Simulation summary

Formula & Space group & Theory & Result \\
\hline
Ag$_2$ZnNiF$_6$ & P$\bar{1}$ & r2SCAN+U & electrons per atom (filled shells, F 2p) 5.7; band centre from the valence band top (filled shells, F 2p) -3.72 eV \\
Ba$_3$Ga$_2$ & P6$_3$/m & r²SCAN & electrons per atom (filled shells, Ba 5p) 6.0; band centre from the Fermi level (filled shells, Ba 5p) -14.36 eV; electrons per atom (filled shells, Ga 4s) 1.5; band centre from the Fermi level (filled shells, Ga 4s) -5.65 eV; electrons per atom (filled shells, Ga 4p) 3.1; band centre from the Fermi level (filled shells, Ga 4p) -1.13 eV \\
NaCu$_2$CoF$_6$ & P1 & r2SCAN+U & electrons per atom (filled shells, Cu 3d) 9.5; band centre from the Fermi level (filled shells, Cu 3d) -1.71 eV; electrons per atom (filled shells, Co 3d) 7.1; band centre from the Fermi level (filled shells, Co 3d) -4.34 eV; electrons per atom (filled shells, F 2p) 5.7; band centre from the Fermi level (filled shells, F 2p) -6.13 eV \\
BaRuAsF & P4/nmm & r²SCAN & electrons per atom (filled shells, As 4p) 3.7; band centre from the Fermi level (filled shells, As 4p) -3.71 eV; electrons per atom (filled shells, F 2p) 5.7; band centre from the Fermi level (filled shells, F 2p) -6.16 eV \\